DFT results

formula, symmetry, case, theory, remark, isotropic ⁷³Ge hyperfine constant [MHz], b(⁷³Ge) (hyperfine tensor with A∥ = a + 2b) [MHz]
rutile GeO2, -, "substitutional iridium on the germanium site, charge +1, spin 1, about D2h symmetry, nucleus: Ge with 6 O at 1.85 to 1.92 Å, 2.94 Å from the atom with the most spin, mean of 2 alike", HSE06 hybrid DFT, the isotropic part lacks core polarization, 3.33, 0.06
zinc-blende SiGe, F-43m, "Mn on Si's site, an ordered alloy, charge -1, spin 2, about Cs symmetry, nucleus: Ge with 3 Si at 2.37 to 2.39 Å and 1 Mn at 2.52 Å, 2.52 Å from the atom with the most spin", PBEsol on HSE06 geometries, may be spin-contaminated; the isotropic part lacks core polarization, 9.73, 1.52